DFT results

DD-RSH-CAM run on t-hafnium oxide, point defect Cu_Hf (remark: this charge state isn't settled) finished: d_NN(Cu–O) at q = +7 = 1.78 Å, Cu displacement from the ideal lattice site, charge state +7 = 0.96 Å, d_NN(Cu–O) at q = +6 = 1.79 Å, Cu displacement from the ideal lattice site, charge state +6 = 0.85 Å, d_NN(Cu–O) at q = +1 = 1.91 Å, Cu displacement from the ideal lattice site, charge state +1 = 0.31 Å
r²SCAN+rVV10 run on Si27C18O45H54 model of porous organosilicate glass (SiCOH) with two methyls for every three silicon atoms, one CH4 molecule, guest at the transition state in a single cell's bottleneck, centred 2.71 Å from the closest atom of the undisturbed network, shortest nonbonded contact H···H = 2.41 Å (remark: the glass is a bond-switching model; the gas only turns or shifts at the saddle; one of the path's saddles is unconfirmed, so the barrier may be too low; a lower path may be missing) finished: harmonic vibrational frequency of the guest's 7th highest mode with the glass atoms frozen = 1320 cm-1, harmonic vibrational frequency of the guest's 8th highest mode with the glass atoms frozen = 1320 cm-1, harmonic vibrational frequency of the guest's 9th highest mode with the glass atoms frozen = 1310 cm-1, harmonic vibrational frequency of the guest's 10th highest mode with the glass atoms frozen = 210 cm-1, harmonic vibrational frequency of the guest's 11th highest mode with the glass atoms frozen = 140 cm-1